Relaxed structures from a DFT study of an ordered monolayer of the alkene C14H25F3 (Ge-H* + R-CH=CH2 → Ge-CH2CH2R*, R = 12,12,12-trifluorododecyl) on Ge(100)-(2×1), with one H on each dimer atom; 3.13 molecules per nm², 2 per cell

They can include metastable forms, forms that only their symmetry keeps from distorting, and reference structures, such as a clean host or a free molecule. Many lattices were held, and may come from another functional. Learned potentials proposed many of the starting structures, and made any amorphous part.

A slab (28 C, 6 F, 28 Ge and 62 H atoms), relaxed in rev-vdW-DF2 with the first 16 atoms held:
124
Lattice="8.4851 -2.8284 0 5.6567 5.6567 0 0 0 48" pbc="T T F"
H 6.503 -1.982 1
H 7.639 -0.846 1
H 3.677 0.848 1.007
H 9.331 0.846 1
H 4.808 1.98 1.007
H 10.467 1.982 1
H 6.505 3.677 1.007
H 7.637 4.808 1.007
Ge 2.828 0 1.937
Ge 8.485 0 1.937
Ge 5.657 2.828 1.937
Ge 11.313 2.828 1.937
Ge 4.243 -1.414 3.352
Ge 1.414 1.414 3.352
Ge 7.071 1.414 3.352
Ge 4.243 4.243 3.352
Ge 8.462 -2.805 4.781
Ge 5.681 -0.023 4.787
Ge 11.296 0.02 4.778
Ge 8.504 2.806 4.782
Ge 4.251 1.424 6.136
Ge 7.063 4.24 6.133
Ge 7.073 -1.421 6.306
Ge 9.906 1.412 6.288
Ge 2.833 -0.002 7.497
Ge 5.648 2.843 7.544
Ge 8.487 0.013 7.77
Ge 11.308 2.818 7.784
Ge 4.155 -1.336 9.075
Ge 1.497 1.33 9.062
Ge 6.997 1.501 9.096
Ge 4.301 4.161 9.148
Ge 5.17 0.485 10.386
Ge 3.368 2.227 10.375
Ge 7.957 3.371 10.393
Ge 6.188 5.153 10.376
H 10.634 2.698 11.581
H 9.723 1.201 11.653
H 0.209 -0.049 11.831
H 2.929 2.486 11.844
C 5.801 -0.063 12.208
H 6.899 0.038 12.162
C 9.892 2.15 12.196
C 8.591 2.947 12.239
H 5.584 -1.139 12.293
H 12.437 1.336 12.746
H 7.792 2.399 12.766
H 8.729 3.913 12.76
H 5.479 1.761 13.349
H 4.113 0.642 13.376
C 5.219 0.686 13.406
H 12.356 2.963 13.418
C 10.505 1.85 13.58
C 12.034 1.918 13.594
H 10.175 0.853 13.922
H 6.137 3.892 14.024
H 7.737 -0.324 14.115
H 10.11 2.57 14.323
C 5.705 0.107 14.747
H 5.383 -0.95 14.819
H 5.964 5.46 14.815
C 7.22 0.188 14.949
H 7.54 1.248 14.899
C 12.665 1.405 14.885
C 5.7 4.388 14.913
H 3.914 3.166 15.023
H 8.307 3.486 15.349
H 9.698 -0.87 15.542
H 5.198 0.638 15.576
H 12.228 1.938 15.754
H 2.469 -0.617 16.174
C 6.335 3.817 16.179
C 7.856 3.967 16.238
H 7.375 -1.482 16.317
C 7.708 -0.427 16.261
H 9.556 0.695 16.348
H 6.073 2.744 16.266
C 9.228 -0.361 16.409
H 10.457 2.99 16.784
H 3.264 1.438 16.939
H 7.229 0.09 17.117
H 5.888 4.306 17.067
C 8.445 3.36 17.511
H 4.596 -1.102 17.582
H 8.167 2.289 17.563
C 9.963 3.489 17.641
C 9.764 -0.98 17.699
H 3.105 3.007 17.728
H 0.969 0.789 17.761
C 2.801 1.944 17.81
H 12.512 2.527 18.32
H 5.375 0.922 18.402
H 7.97 3.835 18.389
H 9.302 -0.479 18.573
H 10.17 1.819 18.995
H 5.166 2.562 19.013
C 10.465 2.885 18.951
C 3.369 1.36 19.102
H 6.62 -1.597 19.176
H 3.09 0.292 19.186
C 4.888 1.509 19.205
C 11.975 2.997 19.165
H 9.943 3.373 19.796
F 6.171 4.775 19.786
H 7.498 0.716 19.957
H 2.89 1.858 19.967
H 12.153 1.245 20.451
C 12.391 2.321 20.475
H 7.173 2.381 20.472
C 5.444 1.087 20.565
H 5.214 0.019 20.748
C 6.95 1.325 20.699
C 5.37 5.272 20.789
F 8.591 -1.914 20.981
H 11.843 2.75 21.33
F 9.721 0.665 21.425
H 4.919 1.651 21.359
F 5.712 4.586 21.925
C 7.446 0.991 22.107
F 9.17 2.648 22.195
H 7.311 -0.079 22.332
C 8.901 1.305 22.323
H 6.885 1.566 22.862
F 9.33 0.94 23.568

A slab (28 C, 6 F, 28 Ge and 62 H atoms), relaxed in rev-vdW-DF2 with the first 16 atoms held:
124
Lattice="5.6567 -5.6567 0 5.6567 5.6567 0 0 0 48" pbc="T T F"
H 4.811 -3.675 1
H 6.503 -1.982 1
H 1.98 -0.848 1.007
H 7.639 -0.846 1
H 3.677 0.848 1.007
H 9.331 0.846 1
H 4.808 1.98 1.007
H 6.505 3.677 1.007
Ge 5.657 -2.828 1.937
Ge 2.828 0 1.937
Ge 8.485 0 1.937
Ge 5.657 2.828 1.937
Ge 4.243 -1.414 3.352
Ge 1.414 1.414 3.352
Ge 7.071 1.414 3.352
Ge 4.243 4.243 3.352
Ge 8.469 -2.807 4.8
Ge 5.682 -0.02 4.788
Ge 11.288 0.022 4.802
Ge 8.502 2.806 4.791
Ge 4.259 1.413 6.162
Ge 7.066 4.232 6.164
Ge 7.07 -1.405 6.316
Ge 9.887 1.421 6.323
Ge 2.842 -0.013 7.542
Ge 5.666 2.818 7.588
Ge 5.651 -2.815 7.803
Ge 8.469 0.01 7.827
Ge 1.503 1.34 9.09
Ge 4.301 4.157 9.144
Ge 4.162 -1.33 9.156
Ge 6.999 1.505 9.209
Ge 0.541 -0.52 10.379
Ge 2.321 -2.276 10.506
Ge 5.084 0.551 10.468
Ge 3.283 2.333 10.468
H 0.2 -0.114 11.843
H 7.242 -2.117 11.862
H 5.459 0.106 11.922
H 4.251 -4.102 12.089
C 8.131 -2.686 12.189
C 2.71 -2.612 12.443
H 9.332 -0.914 12.482
H 4.877 -2.515 12.553
H 2.106 2.083 12.729
H 5.204 2.73 12.651
C 4.067 -3.241 12.759
H 7.548 2.392 12.793
H 2.589 -1.641 12.956
C 9.046 -1.818 13.051
C 4.65 3.116 13.53
H 5.786 -5.056 13.747
H 8.482 -1.457 13.934
H 6.056 0.704 14.018
H 3.648 1.254 14.048
H 5.328 3.839 14.017
C 4.146 -3.728 14.213
H 8.982 1.202 14.375
C 4.368 1.966 14.498
C 5.475 -4.397 14.581
H 6.271 -3.632 14.676
H 3.944 -2.882 14.901
C 5.62 1.196 14.911
H 1.272 -0.979 15.241
H 6.388 1.903 15.277
H 6.818 -1.327 15.405
H 3.871 2.374 15.401
H 4.506 -0.502 15.668
H 10.189 -0.271 15.769
C 5.395 -5.236 15.858
C 5.348 0.146 15.986
C 0.995 -0.404 16.147
C 6.564 -0.725 16.3
H 1.852 0.268 16.348
H 7.442 -0.076 16.491
H 5.17 -4.586 16.726
H 7.916 2.812 16.67
H 7.758 -3.18 16.887
H 5.01 0.654 16.91
H 5.574 3.651 17.114
H 5.463 -2.282 17.328
C 6.463 4.284 17.316
C 6.36 -1.653 17.496
C 7.664 3.378 17.588
C 7.566 -2.547 17.774
H 2.898 -1.658 17.811
H 8.469 -1.915 17.896
H 8.862 0.893 18.156
H 6.222 4.856 18.234
H 3.096 0.664 18.341
H 6.145 -1.04 18.392
H 6.528 1.785 18.507
C 7.417 2.405 18.741
H 6.502 -4.066 18.899
C 7.41 -3.441 19.006
C 8.604 1.493 19.051
C 2.972 1.32 19.224
H 3.838 -3.541 19.268
H 3.881 1.95 19.267
H 4.289 -1.053 19.742
H 7.156 2.975 19.651
H 9.854 -0.933 19.786
H 7.239 -2.813 19.902
H 7.508 -0.114 20.006
C 8.35 0.565 20.239
H 2.02 -0.205 20.45
C 2.906 0.455 20.485
C 4.177 -0.387 20.615
C 9.579 -0.262 20.62
H 5.066 0.265 20.654
H 10.437 0.415 20.783
H 8.032 1.169 21.108
F 5.209 2.819 21.304
H 2.791 1.093 21.378
H 8.485 -1.77 21.769
C 4.231 -1.265 21.836
F 3.21 -2.181 21.869
F 5.402 -1.994 21.869
C 9.342 -1.085 21.888
C 4.875 3.737 22.282
F 5.996 4.493 22.491
H 9.114 -0.426 22.742
F 4.172 -0.562 23
F 4.654 3.022 23.421

A slab (28 C, 6 F, 28 Ge and 62 H atoms), relaxed in rev-vdW-DF2 with the first 16 atoms held:
124
Lattice="8.4851 -2.8284 0 5.6567 5.6567 0 0 0 48" pbc="T T F"
H 6.503 -1.982 1
H 7.639 -0.846 1
H 3.677 0.848 1.007
H 9.331 0.846 1
H 4.808 1.98 1.007
H 10.467 1.982 1
H 6.505 3.677 1.007
H 7.637 4.808 1.007
Ge 2.828 0 1.937
Ge 8.485 0 1.937
Ge 5.657 2.828 1.937
Ge 11.313 2.828 1.937
Ge 4.243 -1.414 3.352
Ge 1.414 1.414 3.352
Ge 7.071 1.414 3.352
Ge 4.243 4.243 3.352
Ge 8.461 -2.805 4.787
Ge 5.68 -0.025 4.78
Ge 11.294 0.021 4.784
Ge 8.504 2.811 4.78
Ge 4.248 1.409 6.133
Ge 7.073 4.246 6.139
Ge 7.069 -1.408 6.307
Ge 9.893 1.417 6.291
Ge 2.827 0.01 7.527
Ge 5.673 2.81 7.52
Ge 8.486 0.013 7.789
Ge 11.297 2.831 7.774
Ge 4.137 -1.342 9.103
Ge 1.508 1.364 9.106
Ge 7.01 1.508 9.136
Ge 4.312 4.145 9.055
Ge 6.14 5.15 10.331
Ge 5.13 0.516 10.376
Ge 3.377 2.318 10.414
Ge 7.947 3.385 10.454
H 5.617 5.544 11.745
H 9.254 -0.266 11.883
H 5.484 0.132 11.852
H 9.714 2.947 12.195
H 11.367 1.1 12.342
C 2.873 2.825 12.286
C 8.616 2.893 12.286
H 8.346 1.835 12.431
H 1.534 1.159 12.613
C 9.99 -0.566 12.655
H 3.667 2.45 12.954
H 6.016 3.77 12.963
H 2.624 -0.842 13.258
H 7.424 -0.051 13.296
C 8.122 3.736 13.462
C 6.656 3.489 13.819
C 9.453 -0.137 14.022
H 6.498 2.404 13.971
H 7.807 -1.554 14.13
C 7.965 -0.459 14.172
H 9.604 0.951 14.152
H 12.649 1.808 14.424
H 8.748 3.509 14.35
H 5.379 0.439 14.587
H 10.036 -0.623 14.829
H 6.488 5.313 14.984
C 6.19 4.249 15.065
H 4.37 3.094 15.256
C 4.679 4.158 15.28
H 5.541 -1.1 15.439
C 7.34 0.111 15.442
C 5.82 -0.029 15.491
H 7.606 1.183 15.526
H 3.247 1.022 15.932
H 10.668 2.381 15.864
H 6.72 3.854 15.955
H 7.784 -0.375 16.333
C 12.664 1.961 16.58
H 12.982 3.021 16.627
H 3.377 -0.543 16.744
C 5.214 0.603 16.741
H 10.834 0.813 16.654
C 11.145 1.873 16.726
C 3.691 0.516 16.814
H 5.523 1.666 16.795
H 8.621 2.907 17.276
H 9.625 -1.224 17.41
H 4.663 4.288 17.442
H 5.646 0.121 17.64
H 8.773 1.313 18.017
C 10.602 2.467 18.025
H 1.298 -0.004 18.124
C 3.14 1.129 18.1
C 9.08 2.371 18.131
H 10.912 3.526 18.11
C 1.622 1.048 18.238
H 3.458 2.188 18.165
H 6.544 3.452 18.713
H 11.061 1.949 18.89
H 7.603 -0.733 18.951
H 3.604 0.618 18.963
H 6.671 1.791 19.295
C 8.513 2.92 19.44
C 6.989 2.827 19.513
H 7.769 -2.372 19.594
C 9.614 -1.239 19.58
H 8.829 3.972 19.572
C 8.097 -1.328 19.742
H 9.938 -0.188 19.7
H 4.448 3.917 20.216
H 8.959 2.369 20.291
F 5.464 -0.168 20.378
H 1.618 1.029 20.401
H 4.551 2.178 20.577
C 4.896 3.174 20.898
C 6.424 3.249 20.87
C 7.64 -0.838 21.117
H 6.752 4.276 21.113
F 11.331 3.456 21.179
C 6.151 -0.925 21.313
H 7.93 0.214 21.278
H 6.837 2.596 21.66
H 8.103 -1.434 21.921
F 11.417 0.572 22.225
C 4.304 3.412 22.263
F 5.758 -0.474 22.534
F 4.676 4.622 22.793
F 4.681 2.459 23.166
